First-principles data

We ran MACE-MPA-0 (machine-learned potential) on AlOsKH6 in P312, No. 149 and found that its energy of formation is -0.3 eV per atom. When Au5W in Cmmm, No. 65 is calculated with r2SCAN, the energy of formation is 0.4 eV per atom.